DFT results

Within ωB97X-D3(BJ), gaseous HfH(N(CH3)2)3 is found to have a dipole moment of 2.07 D.
An H atom (neighbours In at 1.83 Å (which has 4 O), In at 2.13 Å (4 O); nearest O at 2.55 and 2.58 Å) at an O vacancy holding two H (charge +2; as one H on metal and a hydroxyl; the missing O was bonded to 2 In and 2 Zn; nearest metals In at 1.9 Å, In at 2.1 Å, Zn at 2.4 Å, Zn at 3.1 Å and Ga at 3.6 Å) in amorphous InGaZnO4 with a low mass density of 5.53 g cm⁻³ was studied in HSE06 on r²SCAN geometries (remark: such values missed their lab check, which had only other elements; a learned potential made the glass), where its NQCC C_Q for ²H equals 0.054 MHz and its EFG tensor asymmetry equals 0.05.
Within r²SCAN + transition-state theory with r²SCAN vibrations, V_Rh on the Rh/Si-terminated (010) surface of MnP-type RhSi (ideal bulk-truncated surface) (remark: this method missed its lab check on pure metals' adatoms) is found to have a log10[D_d (cm²/s)] along [100] at T = 300 °C of -9.7, a common logarithm of the surface mass-transport product δD (cm³/s) for diffusion along [100] in stoichiometric material at 100 °C of -32.3, a common logarithm of the surface mass-transport product δD (cm³/s) for diffusion along [100] in stoichiometric material at 300 °C of -23.7 and a common logarithm of the surface mass-transport product δD (cm³/s) for diffusion along [100] in stoichiometric material at 400 °C of -21.3.
Within PBEsol ΔSCF on r²SCAN geometries, F on O's site in rutile TiO2 (P42/mnm) (charge +1, atom: Ti with 5 O at 1.84 to 1.94 Å and 1 F at 2.11 Å, 2.1 Å from the defect) (remark: such values missed their lab check, which had only other elements) is found to have an E_B(Ti 2p) − E_B(Ti 2p, perfect crystal) of -0.05 eV.